crystal & symmetry & system & theory & remark & result \\
\hline
ZrSiO4 & I41/amd & P on Si's site next to Y on Zr's site, in its lowest form at each charge & HSEsol & the pair may not be bound; not checked against measurements & relaxation volume in charge state -2 with the Fermi level at the valence band maximum 13.2 Å³; relaxation volume ΔV$_{rel}$ of the -2 charge state, Fermi energy at the conduction band edge 5.1 Å³; gradient of formation energy against tensile biaxial strain, (001) plane, charge -2, p-type limit (E$_{F}$ at VBM) -177 meV/%; dE_f/dε for uniaxial stress ∥ [100] (ε > 0 in tension, q = -2, E$_{F}$ = E$_{VBM}$, min. over orientations) -87 meV/%; max. dE_f/dε over orientations (uniaxial stress ∥ [100], tensile ε > 0, q = -2, E$_{F}$ = E$_{VBM}$) -80 meV/% \\
RuO4 adsorbed on Ru(10-15) precovered with 5.9 Si per nm² & - & 1.35 nm² cell & optB88-vdW//rev-vdW-DF2 & the same calculation in rev-vdW-DF2 missed its lab check on clean surfaces & surface binding energy of the adsorbate, E$_{b}$ (negative if bound) -6.69 eV \\
monoclinic (P21/c) Hf0.5Zr0.5O2 with Mg on 6.25% of the cation sites and compensating vacancies on 3.12% of the O sites & - & clamped to the polar phase's (001) plane at +2% biaxial strain, in its own lowest orientation, one quasi-random Hf15Zr15Mg2O62 cell & r2SCAN+rVV10 & - & Bader charge of Hf (average) 2.71 e \\
polar Pca2₁ Hf$_{0.5}$Zr$_{0.5}$O$_{2}$ containing Sc on 12.5% of cation sites together with compensating O-site vacancies on 3.12% of O sites & - & (001) thin film, in-plane biaxial strain 0%, one Hf$_{14}$Zr$_{14}$Sc$_{4}$O$_{62}$ quasirandom supercell, homogeneous ferroelectric switching with the path passing through the tetragonal polymorph & DFT (PBEsol) & the same calculation in r2SCAN+rVV10 missed its lab check; real films switch at far lower fields & forward-switching intrinsic E$_{c}$, from the steepest gradient of the energy–polarization path 5.6 MV/cm; homogeneous-switching coercive field from the path's steepest slope, backward 5.0 MV/cm \\
gaseous Pt(CO)3(CNMe)⁺ & - & doublet, cation of: tricarbonyl(methyl isocyanide)platinum & ωB97X-D3(BJ) & - & shortest centre–ligand Pt–C bond distance 2.005 Å; max. central atom-ligand distance d(Pt-C) 2.043 Å; smallest C–Pt–C bond angle 92 degrees; largest C–Pt–C bond angle 153 degrees \\
monoclinic HfO$_{2}$(001) hydroxylated to 7.6 bridged OH groups/nm² & - & surface O atom (bonded to 2 Hf, and to Al of the adsorbate; 0.6 Å below the adsorbate-free surface's top heavy atom) beside the adsorbed product of the step O-H* + AlMe2Cl → O-AlMeCl* + CH4, surface concentration Γ = 0.95 nm⁻² & r2SCAN on r2SCAN+rVV10 geometries & the product may have lower forms & Bader effective charge of oxygen in the ground state -1.45 e; final-state Bader charge of O, including the core-hole charge -0.85 e \\
α-In$_{2}$Se$_{3}$-type monolayer of Ga$_{2}$SSe$_{2}$ (S-Ga-Se-Ga-Se from the bottom) & - & relative to the polar form with its fourfold metal at the bottom, AbCaB form (both metals sixfold, middle anion centred), on the polar lattice & DFT (r2SCAN) & not checked against measurements & relative energy with respect to the polar structure 452.76 meV per 5-atom cell \\
rutile SnO2 & P42/mnm & Mn on Sn's site, charge 0, spin 3/2, about D2h symmetry, nucleus: O with 1 Mn at 1.94 Å and 2 Sn at 2.08 to 2.09 Å, 1.94 Å from the atom with the most spin, mean of 4 alike & hybrid DFT (HSE06) & - & isotropic ¹⁷O hyperfine constant A$_{iso}$ 1.08 MHz; anisotropic ¹⁷O hyperfine coupling constant b (A∥ = a + 2b) 3.51 MHz; ¹⁷O quadrupolar coupling constant C$_{Q}$ 7.17 MHz; EFG asymmetry (V$_{xx}$ − V$_{yy}$)/V$_{zz}$ 0.36; net spin within the atom's Voronoi cell -0.013 electrons; l = 0 projected spin population in the atom's PAW sphere -0.001 electrons \\
monoclinic ZrO$_{2}$(001) hydroxylated to 7.5 bridged OH groups/nm² & - & C atom (in C9H17N2Zr; bonded to H, 2 C and Zr; one of 5 alike) of the adsorbed product of the step O-H* + ZrCp(NMe2)3 → O-Zr(C5H5)(NMe2)2* + HNMe2, surface concentration Γ = 0.93 nm⁻² & r2SCAN+rVV10 & the product may have lower forms & bond length d(C-H) 1.08 Å; C–C bond length 1.41 Å; bond length d(C-Zr) 2.61 Å; perpendicular height above the outermost heavy atom of the adsorbate-free substrate 3.6 Å \\
W substituting for Cu at the coincidence interface of Al-terminated θ-CuAl$_{2}$(001) with N-terminated WC-type TaN(0001) & - & area per solute 1.08 nm², supercell with 3:15 surface cells, rotation angle 15°, in-plane strains in TaN of 0.1% and -3.7% & DFT (PBEsol) & the same calculation in r2SCAN missed its lab check; an idealized interface, with no sites tried inside the TaN; the fracture surfaces are metastable; a lower, rearranged form isn't counted; may depend strongly on the coverage; the conductor would break within itself first & Rice-Wang embrittlement energy per solute atom, signed negative for embrittlers and positive for cohesion enhancers, solute ending up on the CuAl$_{2}$ fracture surface -0.26 eV \\
indium gallium oxide (amorphous, 2 In per 1 Ga) & - & O atom (bonded to 2 In and 2 Ga at 2.04 to 2.19 Å), quenched sample no. 6, free of defects & DFT (r2SCAN) & such values missed their lab check; a learned potential made the glass & oxygen-17 quadrupolar coupling C_Q 1.54 MHz; electric-field-gradient (EFG) asymmetry η 0.67 \\
gas-phase reaction MoH2Cp2 + Si(CH3)(OSiH3)3 → MoH2(CH3)Cp + Si(OSiH3)3(cyclo[CHCHCHCHCH]) & - & second reactant: a molecular model of a methyl; surface modeled: a low-k organosilicate & PW6B95-D3(BJ)//ωB97X-D3(BJ) & not checked against measurements & enthalpy of the singlet transition state for step 1 of 2 relative to the separated reactants at 298 K 316.0 kJ/mol \\
uncharged 180° domain wall in an SnS-type monolayer of Sn2STe (Sn and S above, Sn and Te below) & - & two walls every 6 cells, initial wall centre on a row whose metal sits up & DFT (LDA) & not checked against measurements; the wall may be at a saddle, and functionals differ widely & σ$_{DW}$ (negative if stripe domains are more stable) 28.46 meV/Å; max. polar off-centering between DWs divided by the monodomain value 1.02 \\
substitutional In on one Sc site 2.6 Å below the Sc-terminated ScSi(010) surface & - & in the c < a < b setting & RPBE on rescaled rev-vdW-DF2 geometries & the same calculation in rev-vdW-DF2 missed its lab check on pure metals; run without spin, though it may be magnetic & formation energy of substitutional In at the Sc site relative to InH$_{3}$(g) − 3/2 H$_{2}$(g) and Sc(s) 1.06 eV; ΔE$_{seg}$ (this site minus the equivalent site at 4.8 Å depth) -0.01 eV \\
SiI2N(CH3)2 adsorbed on Si/Ti-terminated C54-TiSi2(131) (axes a < b < c) & - & - & RPBE//rev-vdW-DF2 & the same calculation in rev-vdW-DF2 missed its lab check; an adsorbate has partly split; some starts fell apart, so it may be short-lived & formation energy against CH$_{4}$(g), NH$_{3}$(g), SiH$_{4}$(g), HI(g) and H$_{2}$(g) -0.38 eV \\
a Si vacancy near the interface of Si4O5N2 on Si(001) & - & 3.3 Å into the Si from interface 2, at a site bonded to 4 Si & HISS & one site in one model; includes a wider rearrangement of the stack; the carrier is trapped on other atoms nearby; its rebonding leaves an atom further out short of a bond; not converged with the cell's size; a broken-symmetry spin state; the same calculation in HSE06 missed its lab check & effective electron correlation energy, U_eff, of the defect in charge state +1 0.59 eV; effective electron correlation energy, U_eff, of the defect in charge state 0 0.99 eV; effective electron correlation energy, U_eff, of the defect in charge state -1 0.14 eV \\
O vacancy near the interface of an amorphous HfO$_{2}$ layer on a WSe$_{2}$ monolayer & - & layer: amorphous HfO$_{2}$, distance from interface 1: 4.6 Å, bonded atoms: 4 Hf & HSE06+D3(BJ) & one site in one model; a metastable level; this method missed its lab check & trap energy above the valence band of 1L WSe$_{2}$, +1/0 transition 1.55 eV; adiabatic (+1/0) trap level below the monolayer WSe$_{2}$ conduction band 0.20 eV; E$_{t}$ − E$_{v}$ (+1/0), a-HfO$_{2}$ 3.89 eV; E$_{CBM}$(a-HfO$_{2}$) − ε(+1/0) 1.66 eV \\
aqueous-phase ring-opening Si–O cleavage by H$_{3}$PO$_{4}$ at the SiF$_{2}$-O linkage of SiF$_{2}$O(SiH$_{2}$O) (a cluster model of strained SiO$_{2}$) & - & 3 additional explicit H₂O, etchant at 1 mol L⁻¹, alternative pathway (associative) rather than the lowest found & r2SCAN-D4/SMD//B3LYP-D4 & this method missed its lab check; rough, as a constrained structure stands in for a saddle & activation free energy at 25 °C (largest rise from the reactants or any earlier minimum) 29.7 kJ/mol \\
wurtzite-type ZnO(0001) capacitor with N-terminated VN(111) electrodes at zero bias & - & film: 8 cation layers, single domain, electrodes: cubic (B1) VN strained to film, interfaces: abrupt & r2SCAN+rVV10 & not checked against measurements; an electrode reconstructed; a band edge is near the Fermi level in r2SCAN+rVV10, so carriers may spill into the film & normalized out-of-plane polarization P/P$_{bulk}$ in the middle of the film 97 % \\
diamond cubic elemental silicon & No. 227 & $\mathrm{C_{i}}$-$\mathrm{Te_{Si}}$, overall spin moment 0 μB when the defect charge is +2, 1 μB when it is +1 & DFT (r2SCAN) & the carrier changes its orbital on the way; such barriers missed their lab check, and real ones can be far lower & ΔE$_{b}$ for hole capture, q = +1 (classical, from potential energy curves along the configuration coordinate) 0.34 eV; Marcus barrier height for hole trapping at the defect with charge +1 0.06 eV \\
amorphous In-Ga-Zn oxide (In:Ga:Zn = 1:3:6) & - & O atom (bonded to 2 In and 2 Zn; 2.70 Å from the defect) at interstitial H (charge -1; as H on metal; nearest metals Zn at 1.6 Å, Zn at 1.8 Å, Ga at 2.5 Å, Zn at 3.1 Å and In at 3.2 Å) & LAK on r2SCAN geometries & such values missed their lab check; a learned potential made the glass; usually not the lowest form at this charge & oxygen-17 quadrupolar coupling C_Q 3.49 MHz \\
sulfur-modified NiSi(010) (initially bare, 10.6 adsorbed S/nm², Pnma indexing with b as the smallest lattice constant) & - & reaction H2S(g) → S(surface) + H2(g), 1.13 nm² surface cell & r2SCAN+rVV10 & not checked against measurements; a rebuilt layer, which a real surface needn't reach; the starting surface has a lower form & average ΔE of reaction over the coverage range from zero to the present coverage -1.22 eV \\
Al(C$_{2}$H$_{5}$)$_{3}$ adsorbate on gamma-TiAl(110) (Al termination) precovered with I at 6.6 nm⁻² & - & surface cell area 1.37 nm² & rev-vdW-DF2 & the surface itself rearranges; may include a further rebuilding of the surface & maximum Al-C bond length within the adsorbate 1.99 Å; maximum C-C bond length within the adsorbate 1.54 Å \\
diffusion of the pair of substitutional Al and a vacancy on Ta sites along the Σ13 (31-40) twin boundary in WC-type TaN & - & - & DFT (r2SCAN) & not checked against measurements & migration barrier along [0001] 2.90 eV; migration barrier along [5$\bar{7}$20] 4.81 eV \\
AlEt3 adsorbed on hydroxylated β-Ga2O3(010), with 5.8 terminal OH and 5.8 bridging OH per nm² & - & coverage 0.73 per nm², intact & RPBE-D3//r2SCAN+rVV10 & not checked against measurements; counts from the monomer, though the vapour can be largely dimers & adsorption energy, negative when adsorption is favourable -1.58 eV \\
P-4m2 phase of InAlP$_{2}$ with magnesium substituted for 3.12% of its indium atoms (3.4×10²⁰ dopants per cm³) & - & ordered alloy, periodic dopants in charge state q = 0, undoped lattice parameters from r2SCAN, w/o SOC & DFT (r2SCAN) & the same calculation in HSE06 missed its lab check & optical effective mass of the valence-band holes 0.611 m_0; ħω_p 0.876 eV \\
bixbyite indium sesquioxide & - & $\mathrm{Sn_{In}}$-$\mathrm{C_{O}}$, energetically preferred configuration in each charge state & hybrid DFT (HSE06) & the pair may not be bound; the supercell may bias an open shell's anisotropy; not checked against measurements & lowest principal value of the force dipole tensor at defect charge q = +2, Fermi level at the top of the valence band (positive when it dilates the crystal) -2.0 eV; second-largest principal value of the elastic dipole tensor P$_{ij}$ at q = +2 with the Fermi level at the valence band edge (positive sign for expansion) 5.6 eV; largest elastic dipole eigenvalue at charge +2, Fermi energy at the valence-band maximum (positive if the lattice expands) 12.7 eV \\
single Au adatom on clean InP(110) & - & - & transition-state theory on r2SCAN+rVV10 & this method missed its lab check on barriers & hopping rate per path in the second easiest direction at 25 °C 0.00014 s⁻¹; hopping rate per path in the second easiest direction at 100 °C 0.25 s⁻¹; hopping rate per path in the second easiest direction at 250 °C 1200 s⁻¹; hopping rate per path in the second easiest direction at 400 °C 140000 s⁻¹ \\
the aqueous cleavage of the Si-Si bond of SiF3-Si(OH)3 (a cluster model of silicon) by F⁻ & - & 3 further explicit waters, etchant at 1 mol/L, an alternative to the lowest path found, associative path & PBE0-D3(BJ)/SMD//B3LYP-D4 & this method missed its lab check; rough, as a constrained structure stands in for a saddle & activation free energy at 25 °C (largest rise from the reactants or any earlier minimum) 106.6 kJ/mol \\
amorphous 1:2:1 indium-gallium-zinc oxide & - & O atom (bonded to 1 In, 1 Ga and 1 Zn at 1.80 to 2.14 Å), quenched sample no. 8, free of defects & HSE06 on r2SCAN geometries & such values missed their lab check; a learned potential made the glass & oxygen-17 quadrupolar coupling C_Q 5.59 MHz \\
parallel bilayer of MgCl2 on GaS in AbbA AbC stacking & - & site letters run upward, cations lowercase and anions uppercase, layers constrained to equal in-plane lattice constants & HSE06-D3(BJ) on r2SCAN+rVV10 geometries & not checked against measurements & electrostatic potential jump from the vacuum below to the vacuum above 32.3 mV \\
H-covered AlN(0001)-(2×2) surface with N adatoms & - & reaction CH3(g) + H* → CH4(g) (abstraction by a radical) at a surface N adatom, 1.00 nm² surface cell & rev-vdW-DF2//r2SCAN+rVV10 & not checked against measurements; an electron probably moves on adsorption; the surface has already gained unpaired spins & ΔE$_{ads}$ before reaction (negative if bound) -0.65 eV \\